Simulation summary

Q: What does r²SCAN+SOC give for calcium on the yttrium site (site 2 of 3) in tetragonal ZnY5Mg4 in No. 123 (10% Ca doping)?
A: The density of electronic states g(E) within roughly 0.4 eV on either side of the Fermi level is 0.895 states/eV per atom.

Task: estimate the HSE12 result for zirconium on the yttrium site (6-fold site) in hexagonal Ga2Co3Y in No. 191 (1 out of 6).
Answer: density of electronic states g(E) within roughly 0.4 eV on either side of the Fermi level 0.262 states/eV per atom, spin polarization near the Fermi level 3.53 %, total magnetization of the cell 27.37 μB and largest single-site spin moment (m_max) 2.191 μB

Q: What does DFT (r2SCAN) give for a neutral N vacancy in Sc2InN in Cmcm (32-atom cell)?
A: The density of electronic states g(E) within roughly 0.4 eV on either side of the Fermi level is 0.581 states/eV per atom.

Task: estimate the DFT (PBEsol) result for P substituting for N (site 2 of 5) in Zr3Ti5N8 in F222 (1 in 16).
Answer: density of electronic states g(E) within roughly 0.4 eV on either side of the Fermi level 0.413 states/eV per atom

Q: What does DFT (PBEsol) give for a neutral copper vacancy in cubic Cu4AuZr in No. 216 (24 atoms per supercell)?
A: The density of electronic states g(E) within roughly 0.4 eV on either side of the Fermi level is 0.436 states/eV per atom.

Q: What does WC give for cubic InFe4Ta in No. 216?
A: The density of electronic states g(E) within roughly 0.4 eV on either side of the Fermi level is 0.743 states/eV per atom, the spin polarization near the Fermi level is -1.65 % and the largest single-site spin moment (m_max) is 1.847 μB.

Task: estimate the rev-vdW-DF2 result for a neutral Ru-on-Y antisite in LaYRu4 in F-43m (24-atom cell).
Answer: density of electronic states g(E) within roughly 0.4 eV on either side of the Fermi level 1.438 states/eV per atom

Task: estimate the HISS result for a neutral yttrium vacancy (next to 3 Sb and 3 Te) in triclinic Y6Sb2AsTe3 in No. 2 (36 atoms per supercell).
Answer: density of electronic states g(E) within roughly 0.4 eV on either side of the Fermi level 0.277 states/eV per atom

Q: What does mBEEF give for hexagonal Mo3TiTe8 in No. 187?
A: The density of electronic states g(E) within roughly 0.4 eV on either side of the Fermi level is 0.257 states/eV per atom.

Q: What does DFT (r2SCAN) give for a neutral molybdenum vacancy (site 1 of 2) in trigonal Mo2W3NbC3 in No. 156 (36 atoms per supercell)?
A: The density of electronic states g(E) within roughly 0.4 eV on either side of the Fermi level is 0.436 states/eV per atom.

Task: estimate the DFT (r2SCAN) result for silver on the molybdenum site in orthorhombic molybdenum diphosphide in No. 36 (25% Ag doping).
Answer: density of electronic states g(E) within roughly 0.4 eV on either side of the Fermi level 0.306 states/eV per atom

Q: What does DFT (LDA) give for Mn substituting for Cr (3-fold site) in Cr23C6 in Fm-3m (1 in 23)?
A: The density of electronic states g(E) within roughly 0.4 eV on either side of the Fermi level is 0.898 states/eV per atom.

Task: estimate the DFT (r2SCAN) result for gallium on the aluminum site in trigonal Al2Ti8C3N3 in No. 164 (12.5% Ga doping).
Answer: density of electronic states g(E) within roughly 0.4 eV on either side of the Fermi level 0.312 states/eV per atom

Task: estimate the r²SCAN+rVV10 result for rhombohedral ReLi2O3 in No. 167.
Answer: density of electronic states g(E) within roughly 0.4 eV on either side of the Fermi level 0.121 states/eV per atom, spin polarization near the Fermi level 14.92 % and largest single-site spin moment (m_max) 1.780 μB

Task: estimate the optB88-vdW result for hexagonal Pt2YMgP2 in No. 194.
Answer: density of electronic states g(E) within roughly 0.4 eV on either side of the Fermi level 0.363 states/eV per atom

Task: estimate the r²SCAN+SOC result for CaCu4Si3 in P4/mmm.
Answer: density of electronic states g(E) within roughly 0.4 eV on either side of the Fermi level 0.350 states/eV per atom

Task: estimate the LDA (VWN) result for BaSrRh6Zn4 in P6/mmm.
Answer: density of electronic states g(E) within roughly 0.4 eV on either side of the Fermi level 1.110 states/eV per atom

Task: estimate the DFT (PBEsol) result for a neutral aluminum vacancy (site 5 of 5) in monoclinic Al5InN4P2 in No. 8 (36 atoms per supercell).
Answer: density of electronic states g(E) within roughly 0.4 eV on either side of the Fermi level 0.121 states/eV per atom

Task: estimate the DFT (r2SCAN) result for Bi substituting for Ni in V3Ni in Pm-3n (1 in 8).
Answer: density of electronic states g(E) within roughly 0.4 eV on either side of the Fermi level 1.242 states/eV per atom

Task: estimate the HSEsol result for monoclinic Al2CuPt2Ti in No. 10.
Answer: density of electronic states g(E) within roughly 0.4 eV on either side of the Fermi level 0.308 states/eV per atom

Q: What does WC give for a neutral nickel vacancy (site 1 of 3) in tetragonal AgNi4La2P3 in No. 115 (30 atoms per supercell)?
A: The density of electronic states g(E) within roughly 0.4 eV on either side of the Fermi level is 0.539 states/eV per atom.

Task: estimate the r²SCAN+rVV10 result for tetragonal PdCoLa2C in No. 123.
Answer: density of electronic states g(E) within roughly 0.4 eV on either side of the Fermi level 0.504 states/eV per atom

Q: What does DFT (PBEsol) give for nickel on the copper site (5-fold site) in orthorhombic Cu3AgSr2P4 in No. 21 (1 out of 9)?
A: The density of electronic states g(E) within roughly 0.4 eV on either side of the Fermi level is 0.343 states/eV per atom.

Q: What does DFT (PBEsol) give for barium on the gadolinium site (18-fold site) in hexagonal Ni12Gd2As7 in No. 174 (1 out of 4)?
A: The density of electronic states g(E) within roughly 0.4 eV on either side of the Fermi level is 0.624 states/eV per atom, the spin polarization near the Fermi level is -6.40 %, the total magnetization of the cell is 21.21 μB and the largest single-site spin moment (m_max) is 6.980 μB.